Task: estimate the PBE+D3(BJ) result for W₂NbTiS₄Se₄ in P-6m2.
Answer: electronic density of states near the Fermi level (within about 0.4 eV) 0.448 states/eV per atom

Task: estimate the DFT-r2SCAN result for thorium-site hafnium (Hf_Th) (16-fold site) in PuNi3-type Fe₃Th (16.7% Hf doping).
Answer: electronic density of states near the Fermi level (within about 0.4 eV) 0.832 states/eV per atom, spin polarization near the Fermi level -39.61 %, cell spin magnetic moment 38.84 μ_B and maximum local spin moment 2.753 μ_B

Q: What does r²SCAN+D3(BJ) give for Bi3Sb3Se4S2 in P3m1?
A: The electronic density of states near the Fermi level (within about 0.4 eV) is 0.151 states/eV per atom.

Task: estimate the DFT-PBE result for hafnium-site lead (Pb_Hf) in TiHfBN in R3m (1 out of 7).
Answer: electronic density of states near the Fermi level (within about 0.4 eV) 0.346 states/eV per atom

Task: estimate the DFT-PBE result for Hf substituting for Zr (site 1 of 2) in Zr3WRu2Si3 in Amm2 (16.7% Hf).
Answer: electronic density of states near the Fermi level (within about 0.4 eV) 0.378 states/eV per atom

Q: What does rSCAN give for tin-site bismuth (Bi_Sn) in ordered Si₀.₅Ge₀.₂₅Sn₀.₂₅ in P3m1 (1 out of 9)?
A: The electronic density of states near the Fermi level (within about 0.4 eV) is 0.127 states/eV per atom.

Q: What does DFT-r2SCAN give for Al₄CaSrSi₄ in P2/m?
A: The electronic density of states near the Fermi level (within about 0.4 eV) is 0.093 states/eV per atom.

Task: estimate the DFT-r2SCAN result for hydrogen-site fluorine (F_H) (6-fold site) in ordered Hf₀.₅Zr₀.₅H₂ in C2/m (25% F doping) (remark: doubtful: the average over energy may be far from the value at the Fermi level itself, and can even change the other way).
Answer: electronic density of states near the Fermi level (within about 0.4 eV) 0.212 states/eV per atom

Task: estimate the LAK result for nitrogen-site oxygen (O_N) (site 3 of 4) in Zr₂Hf₅N₇ in Immm (7.14% O doping).
Answer: electronic density of states near the Fermi level (within about 0.4 eV) 0.297 states/eV per atom

Task: estimate the DFT (LDA) result for SnSiGe2 in P3m1.
Answer: electronic density of states near the Fermi level (within about 0.4 eV) 0.075 states/eV per atom

Q: What does r²SCAN+rVV10 give for Sr₅Si₂Se in P4/mmm?
A: The electronic density of states near the Fermi level (within about 0.4 eV) is 0.586 states/eV per atom.

Task: estimate the PBE+D3(BJ) result for HfPtSSe3 in P3m1.
Answer: electronic density of states near the Fermi level (within about 0.4 eV) 0.153 states/eV per atom

Q: What does DFT-PBE give for neutral fluorine in an interstitial position (Fᵢ) in PbGe₇ in P3m1 (32-atom simulation cell)?
A: The electronic density of states near the Fermi level (within about 0.4 eV) is 0.157 states/eV per atom.

Q: What does r²SCAN+SOC give for zirconium-site tungsten (W_Zr) in Os₂Zr in P6₃/mmc (1 out of 12)?
A: The electronic density of states near the Fermi level (within about 0.4 eV) is 0.849 states/eV per atom.

Task: estimate the DFT (LDA) result for Hf2ZrW2N5 in Imm2.
Answer: electronic density of states near the Fermi level (within about 0.4 eV) 0.315 states/eV per atom

Task: estimate the DFT-PBE result for La3GaBr3 in Pm-3m.
Answer: electronic density of states near the Fermi level (within about 0.4 eV) 0.288 states/eV per atom

Q: What does AM05 give for a neutral carbon-site vacancy (V_C) (site 2 of 4) in Sn₂Si₃C₄Ge in Cm (30-atom simulation cell)?
A: The electronic density of states near the Fermi level (within about 0.4 eV) is 0.237 states/eV per atom.

Task: estimate the rev-vdW-DF2 result for a neutral tungsten-on-niobium antisite (W_Nb) in WNbTe₄ in P-6m2 (24-atom simulation cell) (remark: doubtful).
Answer: electronic density of states near the Fermi level (within about 0.4 eV) 0.358 states/eV per atom

Task: estimate the DFT-PBE result for a neutral tantalum-site vacancy (V_Ta) in ReTa in Cmmm (32-atom simulation cell).
Answer: electronic density of states near the Fermi level (within about 0.4 eV) 0.568 states/eV per atom

Q: What does DFT-r2SCAN give for a neutral carbon-site vacancy (V_C) in B1 TiC (32-atom simulation cell)?
A: The electronic density of states near the Fermi level (within about 0.4 eV) is 0.203 states/eV per atom.

Q: What does DFT (LDA) give for BiAl₂Ni₄Sb in Pm?
A: The electronic density of states near the Fermi level (within about 0.4 eV) is 0.413 states/eV per atom and the energy relative to the composition-weighted average of Ni₂AlBi and Ni₂AlSb in their Pmn21 forms is 9.982 meV per atom.

Task: estimate the vdW-DF-cx result for niobium-site tantalum (Ta_Nb) in WNbS₂Te₂ in P3m1 (25% Ta doping) (remark: doubtful: the cells may differ in a second way, such as a distortion that only some of them made, so their differences needn't come from the stated change).
Answer: electronic density of states near the Fermi level (within about 0.4 eV) 0.431 states/eV per atom

Task: estimate the DFT-r2SCAN result for copper-site zinc (Zn_Cu) in Al₄CuRu in R-3m (25% Zn doping).
Answer: electronic density of states near the Fermi level (within about 0.4 eV) 0.370 states/eV per atom

Q: What does vdW-DF give for a neutral cobalt-on-nickel antisite (Co_Ni) in NiCoSi₄ in P4/mmm (24-atom simulation cell)?
A: The electronic density of states near the Fermi level (within about 0.4 eV) is 0.224 states/eV per atom.